DFT results

Q: What does PBEsol give for AgMoNi2 (Pmm2)?
A: The resistivity at 300 K is 44.0 μΩ cm.

Task: estimate the HSE06 result for FePtCoNi5 (P4/mmm).
Answer: volume 11.8 Å³ per atom

Q: What does r2SCAN give for MoAs2 (C2/m) (+3% uniaxial strain along [001])?
A: The lowest optical phonon at the zone centre (negative if imaginary) is 134.5 cm⁻¹.

Task: estimate the SOGGA result for Al2WZn (I-4m2) (remark: without LO-TO splitting).
Answer: top optical phonon 368 cm⁻¹